DFT results

- C on O's site with added H near the interface of amorphous Al2O3 on β-Ga2O3(-201), site 0.8 Å deep in the β-Ga2O3 layer from interface 1: HSE06 (remark: one site in one model; the passivant doesn't stay bonded at the defect; not checked against measurements) binding energy (positive if bound) relative to a free H atom (charge +1 before and after) 3.81 eV